crystal & system & method & remark & result \\
\hline
NMe3 adsorbed on amorphous SiO2 with 2.1 OSiMe3 and 2.1 OH per nm² & coverage 0.69 × 10¹⁴ cm⁻², molecular state & r2SCAN+rVV10 & one small patch, and a learned potential made the glass; the surface is metastable, as it has a lower form & shortest non-bonded adsorbate H to surface Si distance 3.06 angstrom \\
ZrCp(NMe2)3 adsorbed on Si(110), with one H on each top Si atom & coverage 0.80 × 10¹⁴ cm⁻², molecular state & r2SCAN+rVV10 & - & shortest non-bonded adsorbate H to surface Si distance 2.92 angstrom; largest change in Zr–C bond distance upon adsorption -0.048 angstrom; largest change in Zr–N bond distance upon adsorption 0.026 angstrom; largest change in C–H bond distance upon adsorption 0.013 angstrom \\